Simulation summary

With r2SCAN meta-GGA, we obtain for Rb2Pu3IrO12 (C2) a NN Ir–O separation of 1.92 Å, a NN Pu–O separation of 1.96 Å and a NN Rb–O separation of 3.04 Å. Calculations on PrCuGe₂ (Cmcm) with r2SCAN meta-GGA yield a NN Cu–Ge separation of 2.37 Å and a NN Pr–Ge separation of 3.21 Å. With r²SCAN+rVV10, we obtain for C₁₆H₁₁NO (P-1) a NN H–O separation of 0.99 Å, a NN C–H separation of 1.08 Å, a nearest-neighbour spacing d(C–C) of 1.21 Å, a NN C–N separation of 1.32 Å and a NN C–O separation of 1.43 Å. With r2SCAN meta-GGA, we obtain for BaCuVS3 (Cmcm) a NN Cu–S separation of 2.27 Å, a NN V–S separation of 2.51 Å and a NN Ba–S separation of 3.14 Å.